Computed values

- polar orthorhombic (Pca21) Hf0.5Zr0.5O2 with In on 18.8% of the cation sites and compensating vacancies on 4.69% of the O sites, stress-free, one quasi-random Hf13Zr13In6O61 cell: HSE06 (remark: the polar phase is strongly distorted; a more distorted form of the stress-free polar phase is lower) ⟨ε^S⟩, static relative permittivity 25.7, εa at fixed strain (static, long axis) 22.5, static dielectric tensor component ε22 at constant strain 26.1, ε33^S (static, polar axis c) 28.3
- slab of Pca2_1 Hf₀.₅Zr₀.₅O₂(001) in contact on both sides with the (001) surface of short-circuited iridium electrodes, 8 cation planes thick, ordered alloy, fcc Ir strained to fit the film, abrupt single-domain model, polarization counted from cubic fluorite, at the interface that the polarization points away from: r²SCAN+rVV10 (remark: not checked against measurements; the electrode is strained by up to 7.4%; an electrode reconstructed) interlayer spacing between the last cation layer of the film and the first electrode layer 3.04 Å, electrode rumpling (first atomic layer) 0.60 Å, net Bader charge on the half of the electrode adjacent to the interface 1.28 e/nm², mean Bader charge on the outermost oxygen atoms of the film -1.11 e, maximum height of the film's O atoms above its outermost cation plane 1.31 Å
- second intermediate in the aqueous cleavage of the Si-Si bond of Si(GeH3)(SiH3)(OH)-SiH3 (a cluster model of SiGe) by HF2⁻, 3 further explicit waters, etchant at 1 mol/L, associative path; at this point: with the bond broken and a new group on the center: B3LYP-D4/C-PCM Si–Si distance to the leaving group 4.018 Å, Si–F bond distance (new bond) 1.651 Å, bond angle between the newly attached and departing groups 178 degrees
- electron ionization of gaseous Hf(NCO)₂ with neutral loss of Hf(NCO) to leave NCO⁺ and 2 free electrons: CCSD(T)//ωB97X-D3(BJ) (remark: not checked against measurements) thermochemical onset at 0 K 17.08 eV
- gas-phase reaction [VH4]2 → 2 VH4: a collision-limit estimate on ωB97M(2)//PBE0-D3(BJ) (remark: not checked against measurements; a species has a lower, rearranged form) log10(k∞,max/s⁻¹) at 200 °C -15.5, log10(k∞,max/s⁻¹) at 300 °C -9.7, log10(k∞,max/s⁻¹) at 400 °C -5.7
- the gas-phase reaction SrCp2 + H2O → SrCp(OH) + CpH: ωB97M-V//PBE0-D3(BJ) (remark: not checked against measurements; the saddle lies below the separated products; the barrier from the reactants' complex may be much higher) one-step enthalpic barrier at 298 K, measured from the isolated reactants 19.9 kJ mol⁻¹, apparent Gibbs free energy barrier of the single step at 298 K and 1 bar, relative to infinitely separated reactants 63 kJ mol⁻¹, apparent Gibbs free energy barrier of the single step at 500 K and 1 bar, relative to infinitely separated reactants 93 kJ mol⁻¹, apparent Gibbs free energy barrier of the single step at 700 K and 1 bar, relative to infinitely separated reactants 122 kJ mol⁻¹
- an adatom of Hf on free-standing monolayer 2H-MoTe2: HSE06 (remark: the same atoms are lower as another defect; such sites, shapes and spins missed their lab check) Hf atom height h relative to the outer atomic plane of the sheet at charge -1 1.79 Å, Bader charge of Hf for the defect in charge state -1 0.81 e
- amorphous In-Ga oxide (In:Ga = 3:1), In atom (bonded to 6 O; 3.50 Å from the defect) (the higher in coupling of 2 such) at an O vacancy holding two H (charge +2; as one H on metal and a hydroxyl; the missing O was bonded to 1 In and 2 Ga; nearest metals Ga at 1.7 Å, Ga at 2.2 Å, In at 2.4 Å, In at 3.2 Å and Ga at 3.4 Å): HSE06 on r²SCAN geometries (remark: such values missed their lab check, which had only other elements; a learned potential made the glass; includes a lasting rearrangement of the glass) ¹¹⁵In quadrupolar coupling constant C_Q 254 MHz
- Nb adatom on Cu(111), not reacted with the substrate: PBEsol (remark: the same calculation in r2SCAN+rVV10 missed its lab check; the program warned about an electronic state) adsorption energy relative to the isolated gas-phase atom (positive = exothermic) 3.95 eV
- CH₂C on Ni(111): RPBE//rev-vdW-DF2 (remark: the same calculation in rev-vdW-DF2 missed its lab check) ΔEf [CH₄(g)/H₂(g) reference] 2.77 eV
- lanthanum–iridium neutral-atom pair in isolation, lowest potential curve found, separated-atom asymptote set to zero: scalar-relativistic ωB97M-V (remark: not checked against measurements; lacks spin-orbit coupling, which matters here) energy relative to the separated atoms at R = 1.1 Å 195.2 eV, energy relative to the separated atoms at R = 1.2 Å 118.4 eV, energy relative to the separated atoms at R = 1.3 Å 70.80 eV, energy relative to the separated atoms at R = 1.4 Å 41.01 eV, energy relative to the separated atoms at R = 1.5 Å 22.22 eV, energy relative to the separated atoms at R = 1.6 Å 10.39 eV
- Ca2Pd2Ag (Immm), r2SCAN structure, axes a < b < c: HSE06 + Boltzmann transport with a constant mean free path (remark: not checked against measurements) orbital MR (B ⊥ I, Bλ = 100 T nm, three-axis average) 0.82 %, orbital MR (B ⊥ I, Bλ = 1000 T nm, three-axis average) 33 %, longitudinal orbital MR ratio [ρ(B) − ρ(0)]/ρ(0) at Bℓ = 100 T nm, three-axis mean 0.26 %, longitudinal orbital MR ratio [ρ(B) − ρ(0)]/ρ(0) at Bℓ = 1000 T nm, three-axis mean 9.0 %
- Ge₃Zr₅ (P6₃/mcm), structure optimized with r2SCAN: PBEsol resistivity–mean free path product for transport along a, constant-λ approximation 32.5 ×10⁻¹⁶ Ω m², ρλ along the c axis at constant λ 17.9 ×10⁻¹⁶ Ω m², resistivity scaling figure of merit ρλ (constant-λ approximation, from orientation-averaged σ) 25.5 ×10⁻¹⁶ Ω m²
- the reaction Al(N(CH3)2)(Cp)* → Al(Cp)* + N(CH3)2* on Al-terminated Al3Ta(110): rev-vdW-DF2 length of the breaking Al-N bond in the transition state 3.23 Å, transition-state imaginary-mode wavenumber with immobile slab atoms, sign dropped 97 cm⁻¹, q_Bader(ads) at the TS -0.63 e, zero-point energy correction to the forward activation energy -0.03 eV
- reaction Ru(EtCp)2(g) + 14 HCOOH(g) → Ru(s) + 28 CO(g) + 23 H2(g): ωB97M(2) with measured sublimation enthalpies (remark: the same calculation in ωB97M-V missed its lab check) reaction enthalpy at 298 K 22.64 eV
- 4H-silicon carbide, P atom occupying a Si lattice site next to a Si-site vacancy (PSi–VSi), 4H polytype, charge -2, spin 1/2, on the hexagonal site of Si and the quasi-cubic site of Si, about C1 symmetry, nucleus: C with 4 Si at 1.88 to 1.90 Å, 2.92 Å from the atom with the most spin: HSE06 isotropic HFCC for ¹³C 16.4 MHz, anisotropic ¹³C HFC A_aniso (A∥ = A_iso + 2A_aniso) 5.59 MHz, Voronoi atomic spin population ρ 0.048 electrons, Ns↑ − Ns↓ in the atom's PAW sphere 0.003 electrons, p-projected spin magnetization within the atom's PAW sphere 0.029 electrons
- Lu adatom on the Lu/Si-terminated (001) surface of CrB-type LuSi, unreconstructed surface: r²SCAN + transition-state theory with r²SCAN vibrations (remark: this method missed its lab check on pure metals' adatoms; uses lower magnetic states in which it wasn't relaxed; this ideal face wouldn't be stable in equilibrium) base-10 logarithm of the defect diffusion coefficient (cm²/s) parallel to [100] at 300 °C -15.5, decimal logarithm of the thickness-weighted surface mass diffusivity δD in cm³/s at 100 °C, [100] direction, in the stoichiometric crystal -52.9, decimal logarithm of the thickness-weighted surface mass diffusivity δD in cm³/s at 300 °C, [100] direction, in the stoichiometric crystal -37.7, decimal logarithm of the thickness-weighted surface mass diffusivity δD in cm³/s at 400 °C, [100] direction, in the stoichiometric crystal -33.5
- gas-phase dissociative electron attachment e⁻ + Sn(tBu)(NMe2)3 → Sn(tBu)(NMe2)2⁻ + NMe2: B2GP-PLYP-D3(BJ)//ωB97X-D3(BJ) (remark: not checked against measurements) thermochemical onset at 0 K 0.51 eV
- GeCl₂⁻ + NH₃⁺ ion-pair channel of gas-phase GeCl₂(NH₃) under electron impact: CCSD(T)//ωB97X-D3(BJ) (remark: not checked against measurements) thermochemical onset at 0 K 9.54 eV
- La2Ru3Ge5 (Ibam), r2SCAN structure, axes c < a < b: HSE06 + Boltzmann transport with a constant mean free path (remark: not checked against measurements) orbital MR (B ⊥ I, Bλ = 100 T nm, three-axis average) 7.3 %, orbital MR (B ⊥ I, Bλ = 1000 T nm, three-axis average) 160 %, longitudinal orbital MR ratio [ρ(B) − ρ(0)]/ρ(0) at Bℓ = 100 T nm, three-axis mean 3.6 %, longitudinal orbital MR ratio [ρ(B) − ρ(0)]/ρ(0) at Bℓ = 1000 T nm, three-axis mean 34 %
- InGaZnO4 (R3m) with Si on 25% of the Zn sites (3.1×10²¹ cm⁻³), crystal with Ga and Zn in separate layers, periodic array of neutral dopants, at the undoped r2SCAN lattice, no spin-orbit coupling: HSE06 on r²SCAN geometries (remark: not checked against measurements) εF − εc for the undoped host with a jellium background at matched electron concentration 2.959 eV
- a free-standing (001) film of 6 cation layers cut from tetragonal (P42/nmc) Hf0.5Zr0.5O2, indexed on a 3.6 × 3.6 × 5.2 Å cell, Hf and Zr in alternate planes, with 1 × (O replaced by 2 F) on each face per 26 Å² cell: HSE06 on r²SCAN+rVV10 geometries (remark: not checked against measurements; the film left that phase as it relaxed, and what it became depends on the search; the k-mesh can miss a band edge) mean IE of the two faces 8.94 eV, χ (mean of both faces) 3.25 eV, calculated energy band gap (counting any surface states) 5.70 eV
- silanol-terminated SiO₂ (α-cristobalite, (101) face) with 4.9 single ≡Si–OH sites per nm², O atom (in AlCl3HHfO2; bonded to H and Al; accepting an H bond from O) of the adsorbed product of the step Al-O-H* + HfCl4 → Al-O-HfCl3* + HCl (earlier: AlMe3 monomer binds at O-H and loses Me as CH4, then H2O replaces the grafted group's Me with OH, releasing CH4 (twice)), adsorption density 0.61 nm⁻²: HSE06 ΔSCF on r²SCAN+rVV10 geometries (remark: not checked against measurements; the product may have lower forms) O 1s CLS relative to O coordinated to 2 H in an isolated H₂O molecule -2.13 eV
- Al (Fm-3m), Ti on Al's site: PBEsol (remark: this method missed its lab check) relaxation volume -1.1 Å³, slope of the defect formation energy versus biaxial strain in the (111) plane (tensile positive) 6 meV/%, formation energy change per unit tensile strain under [100] uniaxial stress 2 meV/%
- gaseous TiCpH, name: (cyclopentadienyl)hydridotitanium: ωB97X-D3(BJ) Ti Hirshfeld charge 0.34 e, cyclopentadienyl Hirshfeld charge q(Cp) -0.11 e, Hirshfeld (stockholder) charge of the terminal H directly attached to the central Ti -0.24 e, Hirshfeld spin population ρ_spin(Ti) 1.83, cyclopentadienyl ligand spin population from Hirshfeld analysis 0.17, unpaired spin population on the terminal H of the central Ti from Hirshfeld analysis 0.00
- NiAl (Pm-3m), Mn migration by the vacancy mechanism, on Ni's site, paired with a vacancy of Ni, rich limits set by the pure elements or spontaneous vacancies, ignoring other compounds: PBEsol on r²SCAN geometries (remark: the same calculation in r2SCAN missed its lab check; an upper bound; diffusion in real samples may be far faster) Ea for diffusion, equilibrium cv, Ni-rich 3.76 eV, Ea for diffusion, equilibrium cv, Al-rich 2.64 eV
- nitrogen–lanthanum neutral-atom pair in isolation, lowest-energy state found, zero impact parameter, as a function of c.m. collision energy: scalar-relativistic CCSD(T) (remark: not checked against measurements) distance of closest approach r0 at E = 1000 eV 0.4594 Å, distance of closest approach r0 at E = 3000 eV 0.297 Å
- a single H adatom on Ti(0001): RPBE (remark: not checked against measurements) adatom binding energy relative to the free atom (negative = bound) -3.267 eV
- Mo(cyclo[C(CH2CH2)CHCHCHCH])(EtCp) adsorbed on Mo(110): rev-vdW-DF2 net charge of the adsorbed species by Bader analysis -2.42 e, ΔΦ_ads at an area of 1.75 nm² per adsorbate -1.17 eV, upper end of the adsorbate's harmonic vibrational spectrum 3049 cm⁻¹
- an intermediate of the gas-phase ligand exchange Ni(EtCp)2 + AlH3 → NiH(EtCp) + AlH2(EtCp), triplet, with both the old and the new bonds: ωB97X-D3(BJ) Al–C separation for the bond created by the reaction 2.12 Å, MBO of the Al–C bond that forms in the reaction 0.75
- a-In-Zn-O (In:Zn = 5:1) containing an O_i defect, at a site where it relaxes in charge state 0 to a peroxide ion, with O–In bonds of 2.19, 2.20 and 2.64 Å on one O and 2.13 and 2.29 Å on the other: HSE06 (remark: a learned potential made the glass; not checked against measurements, and a related check on crystals missed; a single hole may be bound too weakly; one site in one model) (-/2-) level's depth below the conduction band minimum 0.52 eV, (-/2-) level relative to the valence band maximum 1.38 eV
- the gas-phase dissociation CuCl2 → CuCl + Cl: B2GP-PLYP-D3(BJ)//ωB97X-D3(BJ) (remark: not checked against measurements; the double hybrid and the other functionals disagree) ΔE_diss(0 K) 1.84 eV